Calculated properties

HSE06@PBE run on monoclinic As₂Se₃ in #12, 2D sheet, 1 layer finished: computed minimum direct energy gap = 1.384 eV [observed: bulk As2Se3 (phase not stated): smallest direct gap 2.2 eV (single crystal, optical absorption and photoconduction)]
r²SCAN+rVV10 run on L12 NbRu₃ in #221, Pb replacing Nb (Pb_{Nb}), 1 in 8 (remark: doubtful) finished: ΔE_sub = 2.92 eV
DFT-PBEsol run on WMoNbC3 in Pm (remark: doubtful: it relaxed to a cell whose proportions differ from the given one's by over 8%) finished: K0 = 352 GPa
HISS run on monoclinic BaCoTe₂O₈ in #12 finished: computed electronic band gap = 3.78 eV